Formula	Symmetry	System	Theory	Remark	Result
titanium boride TiB	Pnma, no. 62	+3% biaxial strain in the (100) plane, other dimensions held	GGA-PBE	-	mean nearest-neighbour distance 2.116 Å; shortest Ti–neighbor distance in the first coordination shell 2.387 Å; longest Ti bond length in the first coordination shell 2.653 Å
InGa3Se3S	P3m1, no. 156	+3% shear strain between [11-20] and [0001]	PBE+D3(BJ)	-	mean nearest-neighbour distance 2.487 Å; shortest Se–neighbor distance in the first coordination shell 2.485 Å; longest Se bond length in the first coordination shell 2.608 Å
silver vanadium oxide AgVO3	Fd-3m, no. 227	on the lattice of AgSbO3	GGA-PBE	-	mean nearest-neighbour distance 2.096 Å; mean distance between the vanadium site and the 6 closest atoms 1.939 Å
ordered ZrSe0.5Te1.5	P3m1, no. 156	on the lattice of Mo2SeTe3	rVV10	-	mean nearest-neighbour distance 2.820 Å; mean distance between the zirconium site and the 6 closest atoms 2.844 Å
BaSnF4	P21	-	GGA-PBE	doubtful	mean nearest-neighbour distance 2.305 Å; c-axis lattice parameter 8.683 Å
ordered Cd0.5Zn0.5S	P3m1, no. 156	+2% biaxial strain in the (0001) plane, other dimensions held	GGA-PBEsol	-	mean nearest-neighbour distance 2.401 Å; shortest Zn–neighbor distance in the first coordination shell 2.336 Å; longest Zn bond length in the first coordination shell 2.420 Å
LaOBiS2	P4/nmm	+1.5% uniaxial strain along [110], other dimensions held	PBE+D3(BJ)	-	mean nearest-neighbour distance 2.524 Å; shortest S–neighbor distance in the first coordination shell 2.503 Å; longest S bond length in the first coordination shell 2.901 Å
barium tin titanium oxide Ba2SnTiO6	P4/mmm, no. 123	+1.5% shear strain between [100] and [001]	GGA-PBE	-	mean nearest-neighbour distance 2.195 Å; shortest O–neighbor distance in the first coordination shell 1.995 Å; longest O bond length in the first coordination shell 2.109 Å